DFT results

SevenNet-l3i5 (machine-learned potential) gives Ag₂Sb₂Se₃Te [I4/mmm] (remark: doubtful: the cell and its end members may not have kept one structure) an energy relative to the composition-weighted average of AgSbTe₂ and AgSbSe₂ in their P4/mmm forms of -3.032 meV/atom.